Simulation summary

Calculations on the etch step (*Si)GeF3 + HF(g) + H2O(g) → *SiH + GeF4(g) + H2O(g) (HF breaking the last Ge-Si back bond, with H2O as the proton's relay; once the site has reacted with 2 HF) on Si0.5Ge0.5(100)(2×1) with two H per dimer (one on each atom) (Ge center with bond distances of 1.73, 1.75 and 1.75 Å to F and 2.39 Å to Si before reaction, 2.39 Å bond cleaved, 1.22 nm² simulation cell) with rev-vdW-DF2//r2SCAN+rVV10 (remark: r2SCAN+rVV10 missed its lab check on barriers; a lower path may exist; may include the relief of strain in an etched pit; one random arrangement of the alloy) yield an E(TS) − E(adsorbed products) of 1.78 eV. With ωB97M-V/C-PCM//B3LYP-D4, we obtain for the aqueous cleavage of the Si-H bond of SiH(CH3)2-H (a cluster model of hydrogen-rich SiC or SiCO) by water (direct pathway with no adduct intermediate, in pure water, 3 extra water molecules treated explicitly) (remark: this method missed its lab check) a largest free energy barrier at 25 °C measured from the reactants or any preceding minimum of 157.6 kJ/mol and a decadic logarithm of the Eyring–Polanyi rate per bond in s⁻¹ at 25 °C in neat water of -14.8.